Calculated properties

## La4HfAs5 [I4], (100) surface, 4.7 Å film
SevenNet-l3i5 (machine-learned potential) results
specific surface energy: 0.94 J m-2

## PbSn₂Se₂Te(112̄0) surface [P3m1], 6.5 Å film
MS-B86bl results
remark: doubtful: it includes the strain energy of another functional's geometry
specific surface energy: 0.29 J m-2

## ScPtAl(0 0 1) surface [Pnma], 7.5 Å film
DFT (PBEsol) results
specific surface energy: 1.75 J m-2

## ordered Cs₀.₆Rb₀.₄I(1 0 0) surface [C2/m], 15.3 Å film
DFT (PBEsol) results
specific surface energy: 0.22 J m-2

## LaYAg2 [Fm-3m], (110) surface, 13.0 Å film
r2SCAN meta-GGA results
specific surface energy: 0.92 J m-2

## V₄CrMn₃(1 1 0) surface [P4/mmm], 4.0 Å film
r2SCAN meta-GGA results
specific surface energy: 3.34 J m-2

## InSnBi [I4mm], (100) surface, 9.0 Å film
r2SCAN meta-GGA results
specific surface energy: 0.33 J m-2

## TaNb₆Mo₂(1 0 0) surface [C2/m], 9.7 Å film
SevenNet-0 (machine-learned potential) results
specific surface energy: 2.70 J m-2

## Ni₃B(1 0 0) surface [Cmcm], 6.8 Å film
SevenNet-l3i5 (machine-learned potential) results
specific surface energy: 2.91 J m-2

## MnP-type NiGe(0 1 0) surface, 6.9 Å film
DFT (PBEsol) results
specific surface energy: 1.72 J m-2

## Pd2Sn [Pnma], (010) surface, 8.7 Å film
PET-OMat-S (machine-learned potential) results
specific surface energy: 1.03 J m-2

## Hf₂Pd₃In(101̄0) surface [P3̄m1], 4.0 Å film
r2SCAN meta-GGA results
specific surface energy: 1.59 J m-2

## TaMo₈(1 1 0) surface [I4/mmm], 6.7 Å film
HISS results
remark: doubtful: it includes the strain energy of another functional's geometry
specific surface energy: 3.66 J m-2

## Cu₂SiS₂Se(0 1 0) surface [Imm2], 5.5 Å film
DFT (PBEsol) results
specific surface energy: 0.39 J m-2

## Y₂C(0 0 1) surface [Fd3̄m], 10.2 Å film
MS0 results
remark: doubtful: it includes the strain energy of another functional's geometry
specific surface energy: 0.88 J m-2

## SrNi2Si [Pmmn], (100) surface, 6.0 Å film
DFT-LDA results
remark: doubtful: it includes the strain energy of another functional's geometry
specific surface energy: 1.51 J m-2